Computed values

gaseous LaCl3, name: lanthanum trichloride; ωB97M-V//ωB97X-D3(BJ); contribution of lanthanum 5d atomic orbitals to the molecular orbital holding the excess electron in the relaxed anion 47 %; contribution of lanthanum 6s atomic orbitals to the molecular orbital holding the excess electron in the relaxed anion 42 %; fraction of the relaxed anion's excess-electron orbital outside the occupied free-atom shells 10 %; rms radius of the added electron's orbital at the anion equilibrium geometry 2.3 Å
gaseous La(SiH3)3, name: tris(silyl)lanthanum; ωB97M-V//ωB97X-D3(BJ); contribution of lanthanum 5d atomic orbitals to the molecular orbital holding the excess electron in the relaxed anion 67 %; contribution of lanthanum 6s atomic orbitals to the molecular orbital holding the excess electron in the relaxed anion 24 %; fraction of the relaxed anion's excess-electron orbital outside the occupied free-atom shells 6 %; rms radius of the added electron's orbital at the anion equilibrium geometry 2.2 Å